α-cristobalite SiO2(101) with 4.9 single silanols per nm², reaction O-Mo(NtBu)2(NMe2)* + H2O → O-Mo(NtBu)(NHtBu)(NMe2)(OH)* (addition across a double bond; following O-H* + Mo(NtBu)2(NMe2)2 → O-Mo(NtBu)2(NMe2)* + HNMe2; the grafted Mo is bonded to one O of the surface), 1.63 nm² cell by ωB97M-V//r²SCAN+rVV10 (remark: not checked against measurements) → forward reaction barrier from the adsorbed state 1.17 eV, ETS relative to separated reactants 0.97 eV, reverse barrier 0.87 eV, maximum uphill energy along the reaction pathway, from any state to any later one 1.17 eV